Simulation summary

crystal; space group; system; functional; remark; result
otherwise H-covered Ge(001)-2×1, strained by +1.5% in its plane; -; "reaction Cl* + H* → HCl(g) (recombinative desorption; both atoms leave one Ge atom) with both atoms from the first of two neighbouring top atoms that aren't dimerised (GeH-Cl and GeH-H), 2.64 nm² cell"; ωB97M-V//r²SCAN+rVV10; r2SCAN+rVV10 missed its lab check on barriers; "activation barrier 2.23 eV; activation energy of the reverse reaction starting from the adsorbed products 0.78 eV"
H₂O/β-Mo₂N(001) (mixed Mo/N termination); -; -; detailed balance with unit sticking on optB88-vdW//rev-vdW-DF2; the same calculation in rev-vdW-DF2 missed its lab check on binding energies; "log10 of the thermal desorption rate constant k_des in s⁻¹ at 200 °C 7.1; log10 of the thermal desorption rate constant k_des in s⁻¹ at 300 °C 8.4; log10 of the thermal desorption rate constant k_des in s⁻¹ at 400 °C 9.4"
bare Mo(110) surface; -; Se atom (bonded to 4 Mo of the surface) of reacted H2Se (split into Se (on Mo) and 2 × H (on Mo)), adsorbed at an areal density of 0.89/nm²; PBEsol ΔSCF on r²SCAN+rVV10 geometries; "its lab check passed, but had no case like this; its calibration, in a metal, may not carry over; other products may be lower"; Fermi-referenced Se 3d5/2 XPS binding energy calibrated to a single measured peak 54.04 eV
Mg-substituted polar orthorhombic Hf₀.₅Zr₀.₅O₂ with Mg on 3.12% of cation sites and 1.56% of the O sites vacant to compensate it; -; (001) thin film, in-plane biaxial strain 0%, one Zr₁₆Hf₁₅MgO₆₃ quasirandom supercell, homogeneous ferroelectric switching with the path passing through the tetragonal polymorph; HSE06 on r²SCAN+rVV10 geometries; -; calculated energy gap (at the transition state) 5.60 eV
pristine Co(0001); -; "reaction Hf(NMe2)4 → Hf(NMe2)3* + NMe2* (Hf(NMe2)4 = tetrakis(dimethylamido)hafnium) at a full inhibitor layer of (dimethylamino)trimethylsilane (bound by SiMe3(NMe2) → SiC5H14N* + ½ H2; 2.0 per nm²), lateral cell area: 1.47 nm²"; r²SCAN+rVV10; "not checked against measurements; a structure isn't fully relaxed; from a constrained structure, not a true saddle; the inhibitors move aside, over an unknown barrier"; "energy of the transition state with respect to the separated reactants 1.47 eV; activation barrier from the adsorbed state 2.34 eV"
an N vacancy near the interface of Si3N4 on the polar faces of Al0.25Ga0.75N; -; 1.4 Å into the amorphous Si3N4 from interface 2, the N face, (000-1), of Al0.25Ga0.75N against Si3N4, at a site bonded to 3 Si; HISS; "one site in one model; not converged with the cell's size; the same calculation in HSE06 missed its lab check"; +1/-1 CTL relative to the Al₀.₂₅Ga₀.₇₅N VBM 3.36 eV
amorphous ternary oxide containing indium and zinc in a mole ratio of 1 to 2; -; "O atom (bonded to 1 In and 3 Zn; 3.33 Å from the defect) at an O vacancy holding one H (charge +1; as H on metal; the missing O was bonded to 3 In and 1 Zn; nearest metals Zn at 2.1 Å, In at 2.1 Å, In at 2.6 Å, In at 3.1 Å and In at 3.2 Å)"; LAK on r²SCAN geometries; "such values missed their lab check; a learned potential made the glass"; ¹⁷O quadrupolar coupling constant C_Q -2.19 MHz
Si-N cleavage reaction in the SiN_x wet etch by aqueous HF (model cluster Si(NH₂)₃-N(SiH₃)₂); -; extra explicit waters: 3, etchant: 1 M, mechanism: associative; PBE0-D3(BJ)/SMD//B3LYP-D4; "this method missed its lab check; the change with temperature is unreliable; probably overstates the barrier, as another protonated group would leave first; ωB97M-V's Si-N barriers are far below those from measured etch rates"; log₁₀(k_TST/s⁻¹) per bond (80 °C, [etchant] = 1 M) 1.7
a-InGaZnO (In:Ga:Zn = 3:2:1); -; "12 O atoms (those within 4 Å of the defect) at interstitial H (charge -1; as H on metal; nearest metals Zn at 1.8 Å, In at 1.9 Å, Ga at 2.9 Å, Zn at 3.1 Å and In at 3.1 Å)"; r2SCAN; "not checked against measurements; a learned potential made the glass; usually not the lowest form at this charge; without the cell's charged background, about 0.2 eV higher per unit of positive charge"; mean O 1s ΔBE (initial state, same atoms, defective minus defect-free) -0.15 eV
gas-phase reaction BiPh3 → BiPh2 + Ph; -; -; a collision-limit estimate on ωB97M-V//PBE0-D3(BJ); not checked against measurements; "log10 of the upper limit to the high-pressure-limit rate constant (s⁻¹) at 200 °C -8.1; log10 of the upper limit to the high-pressure-limit rate constant (s⁻¹) at 300 °C -3.1; log10 of the upper limit to the high-pressure-limit rate constant (s⁻¹) at 400 °C 0.4"
Ir(111), with a quarter layer of O in fcc hollows (2×2); -; "F atom (bonded to W, and to Ir of the surface; one of 2 alike) of intact adsorbed WF6, coverage 0.98 per nm²"; PBEsol ΔSCF on r²SCAN+rVV10 geometries; "not checked against measurements; partly dissociated, with a bond stretched by over 18%; a bond of the surface opens"; F 1s binding energy plus the adsorbate-free surface's work function minus the 1s binding energy of F bonded to W in gaseous WF₆ -4.36 eV
Pca2₁ ZrO₂ with 3.12% La on cation sites and 1.56% F on anion sites; -; σ = 0, single SQS configuration, Zr₃₁LaO₆₃F; LDA; not checked against measurements; "isotropic aggregate bulk modulus, (KV + KR)/2 219 GPa; Hill-averaged shear modulus 105 GPa"
amorphous form of InGaZnO₄; -; "O atom (neighbours Ga at 1.89 Å (which has 4 O), Zn at 2.00 Å (4 O), Zn at 2.12 Å (4 O), Zn at 2.13 Å (4 O); 2.41 Å from the defect) at an O vacancy (charge 0; the missing O was bonded to 1 In and 3 Zn; nearest metals In at 1.5 Å, Zn at 2.0 Å, Zn at 2.1 Å, Zn at 2.2 Å and Ga at 3.9 Å)"; r²SCAN ΔSCF; "not checked against measurements; a learned potential made the glass"; O 1s chemical shift in binding energy, referenced to the average of all O sites in the defect-free film 0.61 eV
SiO₂/Si(110); -; "Si atom (bonded to 4 O at 1.61 to 1.63 Å; 4.9 Å from the defect's centre; 5.0 Å into the amorphous SiO2 from the interface) at a Si dangling bond (backed by three O) (charge 0; spin moment 1 μB; 4.3 Å into the amorphous SiO2 from the interface) in a stack"; PBEsol ΔSCF on HSE06 geometries; "atoms' shifts narrowly missed their lab check; one small model of the interface; the mean of any spin-split line; the frozen core made Si's shifts 12% too large in test molecules; includes this model's interface dipole"; Si 2p binding energy minus its mean over interior atoms of the silicon without the defect 3.69 eV
CuAu-I AlGaAs₂; -; Cr atom occupying a Ga lattice site (Cr_Ga), chemically ordered alloy; r²SCAN with HSE06 band edges; "less sure for a partly filled d or f shell; a charge may not be stable; this method missed its lab check"; "(2-/1-) charge transition level above the VBM 1.73 eV; (2-/1-) charge transition level below the CBM 0.12 eV"
ZnPdSc; No. 63; crystal structure from r2SCAN, cell edges a, c, b in order of increasing length; PBEsol + Boltzmann transport with a constant mean free path; "the same calculation in r2SCAN missed its lab check; the mean Hall coefficient's sign depends on the scattering that is assumed"; "low-field Hall coefficient R0 for H ∥ a at T = 295 K -0.137 ×10⁻¹⁰ m³/C; low-field ordinary Hall constant at 295 K for a field applied along the b direction (positive if hole-like) 0.711 ×10⁻¹⁰ m³/C; 295 K low-field ordinary Hall coefficient (B along c, electrons negative, holes positive) -0.128 ×10⁻¹⁰ m³/C; ordinary ⟨RH⟩ (295 K, B → 0, orientation average) 0.149 ×10⁻¹⁰ m³/C"
β-Si₃N₄(0001) with NH₂ and NH coverages of 6.0 and 6.0 nm⁻²; -; "band of the N-H stretch of NH bonded to Mo and N (mixed with the antisymmetric N-H stretch of hydrogen-bonded NH2 bonded to N; one mode per cell) at the reacting site after the step N-MoF5* + N2H4 → N-MoF4(NHNH2)* + HF (earlier: MoF6 binds at N-H and loses F as HF; one surface proton had also moved), lateral cell size 1.5 nm²"; r²SCAN+rVV10; "such values missed their lab check in r2SCAN+rVV10; the product may have lower forms"; "harmonic vibrational frequency 3500 cm^-1; harmonic frequency with H replaced by D 2566 cm^-1"
a 4-atom Ir cluster on bare TiN(111), ending in Ti; -; unreacted with the surface; r²SCAN+rVV10; "this method missed its lab check; a larger cell may hold a lower, longer shape; the program warned about an electronic state; the slab's magnetism may be an artefact"; energy of the heaped or upright form less the flat-lying form 3.55 eV
aluminum nitride; -; Sb atom occupying an Al lattice site (Sb_Al), direction-averaged, at a neutral defect density of 1e20 cm^-3; PBEsol (partly with r²SCAN force constants) + T-matrix and Boltzmann transport; the same calculation in r2SCAN missed its lab check; "decrease in the lattice contribution to the thermal conductivity at 300 K 70 %; extra thermal resistivity at T = 300 K 7.6 m K/kW"
hafnium carbide; No. 225; neutral C vacancy (V_C), Δμ_C = 0 relative to the pure element; r2SCAN; not checked against measurements; ΔEf 1.46 eV
gas-phase reaction Pb(NMe2)4 → PbH(NMe2)3 + MeN=CH2; -; -; r²SCAN-D4//PBE0-D3(BJ); "not checked against measurements; the program warned about an electronic state"; ΔH‡ (298 K), one step 92.5 kJ mol⁻¹
amorphous Ta2O5 with 4.7 OH per nm²; -; reaction Si(nPr)(OMe)3 → Si(nPr)(OMe)2* + OMe* (Si(nPr)(OMe)3 = trimethoxy(propyl)silane), 1.27 nm² cell, gas at 10 Pa; transition-state theory on HSE06-D3(BJ)//r²SCAN+rVV10; "r2SCAN+rVV10 missed its lab check on sticking probabilities; one patch of a glass that a learned potential made; the slab has a lower form"; base-10 logarithm of the unimolecular rate constant from the adsorbed state in s⁻¹ at 250 °C 4.1
Al(NMe2)3 adsorbed on amorphous HfO2 with 6.7 OH per nm²; -; molecular adsorbate, areal density 0.84 nm⁻²; r²SCAN+rVV10; "one small patch, and a learned potential made the glass; at best metastable, as a reacted form is lower in r2SCAN+rVV10"; "slab deformation energy 1.36 eV; deformation energy of the adsorbate 1.58 eV; adsorbate-surface interaction energy relative to the deformed fragments -5.47 eV; nonlocal dispersion contribution to the adsorption energy -0.79 eV"
gas-phase fragmentation of the WSCl⁻ anion to WCl⁻ and atomic sulfur; -; -; ωB97M-V//ωB97X-D3(BJ); "not checked against measurements; a ground state's spin is unsure"; energy change on dissociation at 0 K 6.02 eV